{"formula": "tetragonal AgHg₂AlS₄", "sg": "I4̄2m, no. 121", "case": "mercury-site indium, 1 in 8", "xc": "r2SCAN meta-GGA", "substitution energy [eV]": -0.36}
{"formula": "triclinic Cd₅SSeTe₃", "sg": "P1, no. 1", "case": "cadmium-site gallium (next to 1 S, 2 Se and 1 Te), 1 in 15", "xc": "r2SCAN meta-GGA", "substitution energy [eV]": 1.20}
{"formula": "orthorhombic ordered PbSe₀.₂₅Te₀.₇₅", "sg": "Pmmm, no. 47", "case": "lead-site bismuth (site 2 of 3), 1 in 16", "xc": "mBEEF", "remark": "doubtful: it includes the strain energy of another functional's geometry", "substitution energy [eV]": 0.99}
{"formula": "hexagonal Sc₂PBi", "sg": "P6₃/mmc, no. 194", "case": "bismuth-site arsenic, 1 in 8", "xc": "r²SCAN+rVV10", "substitution energy [eV]": -1.19}
{"formula": "chalcopyrite CdSiAs₂", "case": "cadmium-site palladium, 1 in 10", "xc": "MACE-MPA-0 (machine-learned potential)", "substitution energy [eV]": 0.15}
{"formula": "rhombohedral Ti₅C₃P₂", "sg": "R3̄m, no. 166", "case": "carbon-site silicon (site 1 of 2), 1 in 12", "xc": "r²SCAN-L", "remark": "doubtful: it includes the strain energy of another functional's geometry", "substitution energy [eV]": 2.81}
{"formula": "Sc6InAl5", "sg": "C2/m", "case": "Ga substituting for Al (site 3 of 3), 1 in 10", "xc": "SevenNet-0 (machine-learned potential)", "substitution energy [eV]": -0.34}
{"formula": "orthorhombic TaPd₂", "sg": "Immm, no. 71", "case": "palladium-site tin, 1 in 18", "xc": "GGA-PBEsol", "substitution energy [eV]": 0.50}
{"formula": "tetragonal Ti₂Pt₂Pd", "sg": "P4/mbm, no. 127", "case": "platinum-site iridium, 1 in 12", "xc": "HSE06 hybrid DFT", "substitution energy [eV]": 0.12}
{"formula": "2H-Si", "case": "substitutional manganese, 1 in 72", "xc": "r²SCAN+rVV10", "remark": "doubtful", "substitution energy [eV]": 1.89}
{"formula": "rhombohedral ordered Mg₀.₁₂₅Zn₀.₈₇₅O", "sg": "R3m, no. 160", "case": "zinc-site cobalt (site 4 of 7), 1 in 21", "xc": "r2SCAN meta-GGA", "substitution energy [eV]": 1.13}
{"formula": "rhombohedral BaPtGa₂", "sg": "R3̄m, no. 166", "case": "barium-site strontium, 1 in 8", "xc": "GGA-PBEsol", "substitution energy [eV]": 0.06}
{"formula": "Pt2Ni3", "sg": "I4/mmm", "case": "Ga substituting for Pt, 1 in 10", "xc": "r²SCAN+rVV10", "substitution energy [eV]": -1.12}
{"formula": "rhombohedral BiFeO₃", "case": "bismuth-site gold, 1 in 8", "xc": "BEEF-vdW", "remark": "doubtful: it includes the strain energy of another functional's geometry", "substitution energy [eV]": 4.09}
{"formula": "Sc2Zr3C4", "sg": "C2/m", "case": "Nb substituting for Zr (6-fold site), 1 in 9", "xc": "PET-OMat-S (machine-learned potential)", "substitution energy [eV]": 0.22}
{"formula": "tetragonal Hf₅Se₄", "sg": "I4/m, no. 87", "case": "selenium-site iodine, 1 in 12", "xc": "r2SCAN meta-GGA", "substitution energy [eV]": 1.83}
{"formula": "monoclinic BaSiP₂O₈", "sg": "C2/m, no. 12", "case": "phosphorus-site arsenic, 1 in 8", "xc": "r2SCAN meta-GGA", "remark": "doubtful: the cell isn't fully relaxed", "substitution energy [eV]": 4.24}
{"formula": "Chevrel-phase Mo₆BiSe₈", "case": "selenium-site bromine (4-fold site), 1 in 16", "xc": "GGA-PBEsol", "substitution energy [eV]": 0.15}
{"formula": "AlB2-type ZrB₂", "sg": "P6/mmm, no. 191", "case": "zirconium-site gallium, 1 in 8", "xc": "r2SCAN meta-GGA", "substitution energy [eV]": 5.39}
{"formula": "tetragonal Mg₂HfPd₉", "sg": "P4/mmm, no. 123", "case": "magnesium-site zinc, 1 in 4", "xc": "PET-MAD-S 1.6 (machine-learned potential)", "substitution energy [eV]": 0.55}
{"formula": "rhombohedral Ga₃Al₅As₄Sb₄", "sg": "R3m, no. 160", "case": "antimony-site silicon (site 4 of 4), 1 in 12", "xc": "HSE06 hybrid DFT", "substitution energy [eV]": 1.32}
{"formula": "BaPtSn3", "sg": "I4mm", "case": "Ga substituting for Sn (8-fold site), 1 in 15", "xc": "optB88-vdW", "remark": "doubtful: it includes the strain energy of another functional's geometry", "substitution energy [eV]": 0.07}
{"formula": "Sr3V2O8", "sg": "R-3m", "case": "Cu substituting for V, 1 in 4", "xc": "mBEEF", "remark": "doubtful: it includes the strain energy of another functional's geometry", "substitution energy [eV]": 11.42}
{"formula": "alpha-PbO2-type GeO₂", "sg": "Pbcn, no. 60", "case": "oxygen-site phosphorus, 1 in 16", "xc": "MACE-MPA-0 (machine-learned potential)", "substitution energy [eV]": 5.85}